[DFT-HSE06] ordered Mg0.5Zn0.5Se (P-4m2, tetragonal), Ru interstitial defect (Ru_i), ordered phase of the alloy (remark: a lower state may be missing; this method missed its lab check): max. stable charge state q = 2 e, lowest thermodynamically stable charge state = 0.00 e
[r²SCAN+rVV10 with HSE06 band edges] ordered Mg0.75Cd0.25Te (P-43m, cubic), Hf replacing Cd (Hf_Cd), ordered phase of the alloy: max. stable charge state q = 2 e, lowest thermodynamically stable charge state = 0.00 e